{"formula": "HCl on Rh(111) with 7.9 preadsorbed CO per nm²", "case": "1.01 nm² cell", "xc": "rev-vdW-DF2", "Bader charge on the adsorbate (net) [e]": 0.12, "ΔWF on adsorption [eV]": -0.47, "highest harmonic vibrational frequency of the adsorbate [1/cm]": 2102}
{"formula": "SiH2(NEt2)2 adsorbed on Ru(0001), with a full layer of H in fcc hollows", "case": "coverage 0.63 per nm², intact", "xc": "r²SCAN+rVV10", "remark": "at best metastable, as a reacted form is lower in r2SCAN+rVV10", "Bader charge on the adsorbate (net, positive for electron loss) [e]": 0.31, "adsorbate-induced work-function shift, Δφ [eV]": -1.01}
{"formula": "H2O adsorbed on α-quartz SiO2(10-10) with 7.6 vicinal silanols per nm²", "case": "coverage 0.76 per nm², intact", "xc": "r²SCAN+rVV10", "Bader charge on the adsorbate (net, positive for electron loss) [e]": 0.03, "E_vac(after adsorption) − E_vac(before adsorption) [eV]": -0.11}
{"formula": "Ir(CH3NC(CH3)NCH2)(CO)2 surface species on the (111) facet of Ir", "xc": "rev-vdW-DF2", "Bader charge on the adsorbate (net) [e]": -0.45, "Δφ on adsorption at 1.61 nm² per adsorbate [eV]": -0.70, "highest harmonic vibrational frequency of the adsorbate [1/cm]": 3071}
{"formula": "Cp adsorbed on Mo(110) precovered with 11.4 O per nm²", "case": "1.75 nm² cell", "xc": "rev-vdW-DF2", "remark": "the layer has a lower arrangement that the search missed", "Bader charge on the adsorbate (net) [e]": -0.24, "ΔWF on adsorption [eV]": -0.64, "highest harmonic vibrational frequency of the adsorbate [1/cm]": 3132}
{"formula": "BCl3 on TiN(111) terminated by a complete O layer in the following N positions, with H on one third of the O", "case": "coverage 1.08 per nm², intact", "xc": "r²SCAN+rVV10", "remark": "an idealized termination", "Bader charge on the adsorbate (net, positive for electron loss) [e]": 0.10, "adsorbate-induced work-function shift, Δφ [eV]": 1.70}
{"formula": "CF3 adsorbed on the Cu(111) surface", "xc": "rev-vdW-DF2", "Bader charge on the adsorbate (net) [e]": -0.47, "Δφ on adsorption at 0.9 nm² per adsorbate [eV]": 0.60, "highest harmonic vibrational frequency of the adsorbate [1/cm]": 980}
{"formula": "InMe3 adsorbed on hydroxylated α-Al2O3(0001), with 15.3 bridging OH per nm²", "case": "coverage 0.73 per nm², intact", "xc": "r²SCAN+rVV10", "Bader charge on the adsorbate (net, positive for electron loss) [e]": -0.03, "E_vac(after adsorption) − E_vac(before adsorption) [eV]": 0.48}
{"formula": "Ni(cyclo[C(CHCH3)CHCHCHCH])(EtCp) adsorbed on Al/Ni-terminated NiAl(110)", "xc": "rev-vdW-DF2", "Bader charge on the adsorbate (net) [e]": -1.45, "Δφ on adsorption at 1.64 nm² per adsorbate [eV]": -0.88, "highest harmonic vibrational frequency of the adsorbate [1/cm]": 3143}
{"formula": "HfCp(NMe2)3 adsorbed on bare cubic TaN(100), distorted", "case": "coverage 0.65 per nm², intact", "xc": "r²SCAN+rVV10", "remark": "the thin slab distorts; the surface is metastable, as it has a lower form; a bond of the surface opens", "Bader charge on the adsorbate (net, positive for electron loss) [e]": -0.31, "adsorbate-induced work-function shift, Δφ [eV]": -0.42}
{"formula": "SiH2I2 adsorbate on Si(111) with a complete Si–CH3 termination layer", "case": "coverage 0.87 per nm², intact", "xc": "r²SCAN+rVV10", "Bader charge on the adsorbate (net, positive for electron loss) [e]": 0.02, "E_vac(after adsorption) − E_vac(before adsorption) [eV]": -0.01}